Q: What does transition-state theory on r²SCAN+rVV10 (no better than guessing on published processes) give for the initial uptake of tetrakis(tert-butoxo)hafnium after the inhibitor butanethiol (100 Pa; a layer with a one-molecule gap in each cell wherever it stays) on bare Cu(111) vs. amorphous Si3N4 (4.3 nm⁻² NH2, 4.3 nm⁻² NH) (at 10 Pa precursor) (remark: this method missed its lab check on sticking probabilities; first steps on ideal surfaces, not a film's selectivity; one patch of a glass that a learned potential made; the slab has a lower form; this approach missed its lab check on selectivity; uptake on Cu(111) may be too high)?
A: The log10[uptake rate on Cu(111) / uptake rate on Si3N4] at 150 °C is -29.4 and the log10[uptake rate on Cu(111) / uptake rate on Si3N4] at 250 °C is -24.3.